tetragonal Nb₄Mn (I4/m, tetragonal), biaxially strained by +3% in the (001) plane, cell otherwise fixed by r2SCAN -> mean density of states in a window of roughly ±0.2 eV centred on EF 0.921 states/eV per atom, strain energy per atom 36.27 meV/atom, mean in-plane stress (negative in compression) 10.90 GPa
tetragonal Ba₂ZnTe₂F₂ (P4̄m2, tetragonal) by PBE0 (remark: without LO-TO splitting) -> highest Γ-point phonon frequency 257 cm⁻¹
trigonal Hg₃SbAs₂P₃ (P31m, trigonal) by vdW-DF2 -> cell volume per atom 32.2 Å3/atom
Mo2Ru3Ni (P-6m2) by PBEsol -> c13 185.8 GPa, c33 501.2 GPa, c44 110.7 GPa, highest spin moment of any atom 0.232 μ_B, Poisson's ratio (Voigt–Reuss–Hill average) 0.319, isotropic aggregate VP 6.264 km/s
trigonal Ge₇Sn₉ (P3m1, trigonal) by PET-OMat-S (machine-learned potential) -> bulk modulus B0 42 GPa
orthorhombic Ga₃BNP₃ (Amm2, orthorhombic) by PET-OMAD-S (machine-learned potential) -> ΘD (elastic) 524.4 K
stannite copper cadmium tin sulfide by HSE06 -> computed smallest direct gap 1.074 eV; vs measured: band gap 1.38 eV (tetragonal)
TePI (P3m1) by rVV10 -> formation energy per atom -0.13 eV atom⁻¹
tetragonal Sr₂H₂BrI (P4mm, tetragonal) by PBEsol -> computed smallest direct gap 3.263 eV
RbOsF6 (R-3m), on the lattice of CsOsF6 by HSE06 (remark: doubtful: two programs disagree under PBEsol) -> mean Rb-site bond distance (CN = 12) 3.293 Å
InAlCl6 (C2), +1% biaxial strain in the (001) plane, other dimensions held by PET-MAD-S 1.6+D3(BJ) (machine-learned potential) -> lowest Γ-point phonon frequency excluding acoustic modes (imaginary reported as negative) 82.89 cm⁻¹
RbIBr2 (P63/mmc) by BEEF-vdW (remark: doubtful: it relaxed to a cell whose proportions differ from the given one's by over 8%) -> c44 -0.78 GPa
trigonal Sr₃S₂Se (P3̄m1, trigonal), in the Ba₃S₂Se lattice by r2SCAN -> nearest-neighbor distance averaged over all atoms 3.237 Å, mean Sr-site bond distance (CN = 6) 3.248 Å
monoclinic Cu₂Ga₂Se₂TeS (C2, monoclinic) by r2SCAN -> me* 0.10 mₑ
Yb2BiTe (R-3m) by PBEsol (remark: doubtful) -> cell volume per atom 30.1 Å3/atom
orthorhombic Sr₂Ni₂Si₅Ge (Amm2, orthorhombic), at a pressure of 6 GPa by MACE-MPA-0 (machine-learned potential) -> cell volume per atom 16.8 Å3/atom